Simulation summary

Within LDA, Pb₂AlTaO₆ (#225) is found to have a lowest optical-branch frequency at the BZ center (negative for an imaginary mode) of -36.19 cm^-1.

Within MACE-MPA-0 (machine-learned potential), Ta3WCo2 (Fmm2) (-1.5% biaxial strain in the (001) plane) is found to have a lowest optical-branch frequency at the BZ center (negative for an imaginary mode) of 92.58 cm^-1.